monoclinic hafnia (space group P2₁/c, #14), Rh_{Hf}, charge +1, spin 1, about C1 symmetry, nucleus: Hf with 7 O at 2.02 to 2.30 Å, 3.45 Å from the atom with the most spin
functional: PBEsol on HSE06 geometries
net spin on the atom (in its Voronoi cell): 0.002 electrons